| compound | space group | system | functional | min. optical phonon freq. at Γ (imag. as negative) [1/cm] |
|---|---|---|---|---|
| Cu2 Pt1 Zr1 | P4/mmm, No. 123 | - | SevenNet-l3i5 (machine-learned potential) | 39.67 |
| HfAuAl | P-6m2 | - | r2SCAN | 78.03 |
| Au1 Cu1 I4 Rb1 Tl1 | C2, No. 5 | uniaxial strain ∥ [100]: -0.5% | r2SCAN | 19.62 |
| Mg5CdO6 | P4/mmm | - | PBEsol | 92.70 |